Simulation summary

Cd2Hg6S5Se3 in P3m1 was studied in PET-OMat-S (machine-learned potential) (remark: without LO-TO splitting), where its highest phonon wavenumber at q = 0 (without LO–TO splitting) equals 259 1/cm. Within GFN1-xTB (tight binding), ordered In0.25Ga0.75N in P6_3mc, hexagonal is found to have a volume of 13.9 Å3/atom. Within LAK, ordered Cd0.5Zn0.5S0.5Se0.5 in P3m1, trigonal (+2.4% uniaxial strain parallel to [0001]) is found to have a reciprocal of the direction-averaged inverse hole effective mass of 0.424 m₀. Sr2AlTaO6 in P4/mmm (+2% biaxial strain in the (001) plane, other dimensions held) was studied in GGA-PBEsol (remark: doubtful), where its reciprocal of the direction-averaged inverse hole effective mass equals 1.259 m₀.